DFT results

Calculations on Fe2CoPdNi4 (Pmmm) with PBE yield a density of states within about 0.2 eV of the Fermi level of 0.679 states/eV per atom, a spin polarisation near the Fermi level of -56.98 % and a largest spin moment on one atom of 2.852 μB.
Calculations on MoBaS3 (P63/mmc) with PBEsol yield a density of states within about 0.2 eV of the Fermi level of 0.416 states/eV per atom, a spin polarisation near the Fermi level of 66.38 % and a largest spin moment on one atom of 1.024 μB.
With PBE, we obtain for a two-dimensional structure of Ge (germanium) a density of states within about 0.2 eV of the Fermi level of 0.150 states/eV per atom and a mean in-plane Young's modulus of the sheet of 49.13 N/m.
With PBE, we obtain for HgPSe2 (R-3m) a density of states within about 0.2 eV of the Fermi level of 0.509 states/eV per atom and a mean Fermi velocity of 6.478 10⁵ m/s.
Calculations on VWS2Se2 (P-6m2) (+2% [1-100] uniaxial strain) with LDA yield a density of states within about 0.2 eV of the Fermi level of 0.566 states/eV per atom and a largest spin moment on one atom of 0.000 μB.
Calculations on YGe2 (P6/mmm) with LDA yield a density of states within about 0.2 eV of the Fermi level of 0.465 states/eV per atom and a mean Fermi velocity of 6.910 10⁵ m/s.
With PBE, we obtain for Ta2Si3C5 (P3m1) (+1.5% strain along [0001], no Poisson relaxation) a density of states within about 0.2 eV of the Fermi level of 0.233 states/eV per atom, an energy relative to the unstrained cell of 3.464 meV/atom and a uniaxial stress, positive in tension of 6.111 GPa.
Calculations on TaSiC2 (Pmm2) with PBEsol yield a density of states within about 0.2 eV of the Fermi level of 0.357 states/eV per atom.